{"compound": "TaIr2Co", "space_group": "Amm2, #38", "system": "cell parameters taken from MoIr2Co", "method": "DFT (r2SCAN)", "calculated Eg [eV]": 0.00}
{"compound": "Mn2IrCo2PtAl2", "space_group": "P-4m2", "method": "SevenNet-0 (machine-learned potential)", "remark": "without LO-TO splitting", "highest Γ-point phonon frequency [1/cm]": 276}
{"compound": "Ni2AgAl3", "space_group": "P3m1, #156", "method": "AM05", "average volume per atom [Å3/atom]": 13.7}
{"compound": "MgScPdNi", "space_group": "F-43m", "method": "PET-OMat-S (machine-learned potential)", "remark": "without LO-TO splitting", "highest Γ-point phonon frequency [1/cm]": 279}